First-principles data

Formula  Case  Method  Remark  Volume per cation site (at the transition state) [Å³]  Calculated band gap (at the transition state) [eV]
polar Pca2₁ phase of HfO₂ with 18.8 cat.% Sc and compensating vacancies on 4.69% of O sites  mechanically free, single SQS configuration Hf₂₆Sc₆O₆₁, uniform polarization flip, spacer layers turn polar and polar layers turn into spacers  r2SCAN+rVV10  the polar phase is strongly distorted; a more distorted form of the stress-free polar phase is lower  33.06  4.39